{"formula": "cyclo[CH2CH2CH2CH2CHCH] adsorbed on Ir(211)", "xc": "r2SCAN+rVV10//rev-vdW-DF2", "remark": "the same calculation in rev-vdW-DF2 missed its lab check on binding energies", "harmonic-oscillator adsorption free energy at 10 Pa, 200 °C [eV]": -1.21, "harmonic-oscillator adsorption free energy at 10 Pa, 300 °C [eV]": -0.94, "harmonic-oscillator adsorption free energy at 10 Pa, 400 °C [eV]": -0.67}
{"formula": "adsorption system BH₂OC(CF₃)(CHC(CF₃)(O)) on ruthenium (0001)", "xc": "rev-vdW-DF2", "remark": "this method missed its lab check on binding energies", "harmonic-oscillator adsorption free energy at 10 Pa, 200 °C [eV]": -1.81, "harmonic-oscillator adsorption free energy at 10 Pa, 300 °C [eV]": -1.49, "harmonic-oscillator adsorption free energy at 10 Pa, 400 °C [eV]": -1.18}
{"formula": "SiHCl₃ on the Mo/Si-terminated (110) surface of tetragonal MoSi₂", "xc": "RPBE//rev-vdW-DF2", "remark": "the same calculation in rev-vdW-DF2 missed its lab check on binding energies", "harmonic-oscillator adsorption free energy at 10 Pa, 200 °C [eV]": 0.56, "harmonic-oscillator adsorption free energy at 10 Pa, 300 °C [eV]": 0.81, "harmonic-oscillator adsorption free energy at 10 Pa, 400 °C [eV]": 1.06}
{"formula": "Si₂H₆ on Co/Si-terminated CoSi(100)", "xc": "r2SCAN+rVV10//rev-vdW-DF2", "remark": "the same calculation in rev-vdW-DF2 missed its lab check on binding energies; some starts fell apart, so it may be short-lived; the slab's lower magnetic state isn't used", "harmonic-oscillator adsorption free energy at 10 Pa, 200 °C [eV]": -1.41, "harmonic-oscillator adsorption free energy at 10 Pa, 300 °C [eV]": -1.15, "harmonic-oscillator adsorption free energy at 10 Pa, 400 °C [eV]": -0.89}
{"formula": "NO/RuSi(110) (CsCl-type, Ru/Si-terminated)", "xc": "rev-vdW-DF2", "remark": "this method missed its lab check on binding energies", "harmonic-oscillator adsorption free energy at 10 Pa, 200 °C [eV]": -0.83, "harmonic-oscillator adsorption free energy at 10 Pa, 300 °C [eV]": -0.59, "harmonic-oscillator adsorption free energy at 10 Pa, 400 °C [eV]": -0.36}
{"formula": "AlH(N(CH3)2)2 adsorbed on Al-terminated Al3Ta(110)", "xc": "rev-vdW-DF2", "remark": "this method missed its lab check on binding energies", "harmonic-oscillator adsorption free energy at 10 Pa, 200 °C [eV]": -1.46, "harmonic-oscillator adsorption free energy at 10 Pa, 300 °C [eV]": -1.15, "harmonic-oscillator adsorption free energy at 10 Pa, 400 °C [eV]": -0.83}
{"formula": "atomic Br adsorbed on W(110)", "xc": "r2SCAN+rVV10//rev-vdW-DF2", "remark": "the same calculation in rev-vdW-DF2 missed its lab check on binding energies", "harmonic-oscillator adsorption free energy at 10 Pa, 200 °C [eV]": -3.10, "harmonic-oscillator adsorption free energy at 10 Pa, 300 °C [eV]": -2.90, "harmonic-oscillator adsorption free energy at 10 Pa, 400 °C [eV]": -2.69}
{"formula": "surface-bound TaBr₅ on silicon-terminated TaSi₂(10-12)", "xc": "r2SCAN+rVV10//rev-vdW-DF2", "remark": "the same calculation in rev-vdW-DF2 missed its lab check on binding energies; some starts fell apart, so it may be short-lived", "harmonic-oscillator adsorption free energy at 10 Pa, 200 °C [eV]": -0.77, "harmonic-oscillator adsorption free energy at 10 Pa, 300 °C [eV]": -0.48, "harmonic-oscillator adsorption free energy at 10 Pa, 400 °C [eV]": -0.19}
{"formula": "Ni(dmap)2 adsorbed on Ni(111)", "case": "dmap: 1-dimethylamino-2-propoxide", "xc": "optB88-vdW//rev-vdW-DF2", "remark": "the same calculation in rev-vdW-DF2 missed its lab check on binding energies", "harmonic-oscillator adsorption free energy at 10 Pa, 200 °C [eV]": -1.16, "harmonic-oscillator adsorption free energy at 10 Pa, 300 °C [eV]": -0.87, "harmonic-oscillator adsorption free energy at 10 Pa, 400 °C [eV]": -0.59}
{"formula": "AlHF₂ on Rh(111)", "xc": "rev-vdW-DF2", "remark": "this method missed its lab check on binding energies; a bond is so stretched that an adsorbate may be little more than its pieces", "harmonic-oscillator adsorption free energy at 10 Pa, 200 °C [eV]": -1.13, "harmonic-oscillator adsorption free energy at 10 Pa, 300 °C [eV]": -0.89, "harmonic-oscillator adsorption free energy at 10 Pa, 400 °C [eV]": -0.65}
{"formula": "surface-bound SiH₂Br₂ on silicon-terminated NbSi₂(10-12)", "xc": "r2SCAN+rVV10//rev-vdW-DF2", "remark": "the same calculation in rev-vdW-DF2 missed its lab check on binding energies; some starts fell apart, so it may be short-lived", "harmonic-oscillator adsorption free energy at 10 Pa, 200 °C [eV]": 0.22, "harmonic-oscillator adsorption free energy at 10 Pa, 300 °C [eV]": 0.48, "harmonic-oscillator adsorption free energy at 10 Pa, 400 °C [eV]": 0.74}
{"formula": "SiO on Mo(110)", "xc": "rev-vdW-DF2", "remark": "this method missed its lab check on binding energies", "harmonic-oscillator adsorption free energy at 10 Pa, 200 °C [eV]": -2.12, "harmonic-oscillator adsorption free energy at 10 Pa, 300 °C [eV]": -1.88, "harmonic-oscillator adsorption free energy at 10 Pa, 400 °C [eV]": -1.63}